According to r²SCAN, an orthorhombic cobalt phosphoselenide(010) slab [Pbca, orthorhombic] (Se-terminated, with CoP beneath, from the bulk band edges) has an ionization potential of 5.58 eV. According to HSE06, a substitutional nitrogen impurity at the selenium site (N_Se) in cadmoselite (cadmium selenide) has a zero phonon line (electron capture at charge 0) of 1.15 eV, a relaxation energy (electron capture at charge 0) of 1.80 eV, a mean phonon energy (electron capture at charge 0) of 10 meV, a lower bound on the Huang Rhys factor (electron capture at charge 0) of 187.5 and a classical barrier to nonradiative capture (electron capture at charge 0) of 0.06 eV. At the HSE06 level, an orthorhombic lithium cuprate(101) slab [Immm, orthorhombic] (Cu-terminated, with Li beneath, from the bulk band edges) shows an ionization potential of 6.04 eV. At the r2SCAN with HSE06 band edges level, a missing oxygen atom (V_O) in pre-perovskite PTO (Wyckoff site 8h, x = 0.26, y = 0.55, z = 0, growth conditions giving the lowest defect formation energy) shows a formation energy with Fermi level at valence band top (charge +2) of -3.24 eV, a formation energy with Fermi level at valence band top (charge +1) of -0.52 eV, a formation energy with Fermi level at valence band top (charge 0) of 2.29 eV and a formation energy with Fermi level at valence band top (charge -1) of 5.45 eV. At the r2SCAN with HSE06 band edges level, a samarium-for-indium substitution in RbIn<sub>5</sub>S<sub>8</sub> (rubidium indium sulfide) [#12] (4i site, fractional coordinates 0.21, 0, 0.84, growth regime where this defect forms most readily) (remark: further charges may be stable) shows a formation energy with Fermi level in mid gap of 0.49 eV. According to HSE06, a rhombohedral BiCr3(BO3)4(11-23) slab [R32, rhombohedral] (terminated by half a layer of O, with half a layer of Cr, B, 2 O (out of 3 O), half a layer of O, O, half a layer of B, Cr, 2 O, 2 O, B (out of BO) and 2 Cr beneath, from the bulk band edges) has an ionization potential of 6.93 eV. According to r2SCAN+U, hexagonal cobalt(II) oxide has a calculated band gap of 1.33 eV. According to r2SCAN+rVV10 with HSE06 band edges, a missing selenium atom (V_Se) in orthorhombic BaLaAgSe2S [Cmcm, orthorhombic] (under the most favorable growth conditions for the defect) (remark: further charges may be stable) has a formation energy with Fermi level in mid gap of 2.52 eV. According to r2SCAN with HSE06 band edges, a magnesium-on-silicon antisite (Mg_Si) in orthorhombic magnesium silicon nitride [Pna21, orthorhombic] has a unpaired electrons (charge -1) of 1 and a unpaired electrons (charge -2) of 0.00. At the r2SCAN with HSE06 band edges level, Ca vacancy in CaIn2O4 [Fd-3m] shows a transition level above valence band (-1/-2) of 1.94 eV and a transition level below conduction band (-1/-2) of 1.62 eV. At the r²SCAN level, a monoclinic Sc6Sb5Se(010) slab [C2/m, monoclinic] (Sc2Sb2-terminated, with Sc2SbSe beneath) shows a surface energy of 1.12 J/m2. At the r²SCAN level, a disordered solid solution of Ca0.75Sr0.25SiO3 [P-1, triclinic] shows a volume of 12.9 Å³/atom. According to r2SCAN with HSE06 band edges, Be on B's site in K7BaY2B15O30 [R32] (site 9d at 0.75 0 0, in the growth that favours it most) (remark: further charges may be stable) has a formation energy with Fermi level in mid gap of 0.60 eV. According to HSE06, B on Si's site in Mg2Al4Si5O18 [Cccm] (site 4a at 0 0 0.25) (remark: further charges may be stable) has a transition level above valence band (0/-1) of 1.71 eV and a transition level below conduction band (0/-1) of 5.01 eV. According to r2SCAN with HSE06 band edges, a substitutional lanthanum impurity at the strontium site (La_Sr) in triclinic strontium germanate [P-1, triclinic] (Wyckoff site 2i, x = 0.25, y = 0.5, z = 0.01) (remark: further charges may be stable) has a unpaired electrons (charge +1) of 0.00 and a unpaired electrons (charge 0) of 1. According to r²SCAN, a delta′-LiAl3(111) slab (LiAl3-terminated, with LiAl3 beneath) has a tensile surface stress averaged over directions of 1.3 N/m.